{"formula": "HI adsorbed on clean Si(100)-(2×2), primitive cell, buckled dimers", "case": "coverage 0.85 per nm², reacted: split into I (on Si) and H (on Si), 1 I-H bond opened", "xc": "rev-vdW-DF2//r2SCAN+rVV10", "remark": "the same calculation in r2SCAN+rVV10 missed its lab check; other products may be lower", "energy change on reactive adsorption of the gas-phase molecule (negative if exothermic) [eV]": -2.78}
{"formula": "CH2 adsorbate on the (0001) surface of α-quartz SiO2 with a geminal silanol coverage of 9.7 per nm²", "case": "coverage 0.70 per nm², reacted: CH3O (with OH from the surface, on Si)", "xc": "rev-vdW-DF2//r2SCAN+rVV10", "remark": "the same calculation in r2SCAN+rVV10 missed its lab check; other products may be lower", "energy change on reactive adsorption of the gas-phase molecule (negative if exothermic) [eV]": -2.84}
{"formula": "adsorbed HfI4 on the hydroxylated (-111) surface of monoclinic HfO2, with 2.3 terminal and 2.3 bridging OH groups per nm²", "case": "coverage 0.76 per nm², reacted: split into HfI3 (on Hf and O) and I (on Hf), 1 Hf-I bond opened", "xc": "RPBE-D3//r2SCAN+rVV10", "remark": "not checked against measurements; other products may be lower", "energy change on reactive adsorption of the gas-phase molecule (negative if exothermic) [eV]": -2.52}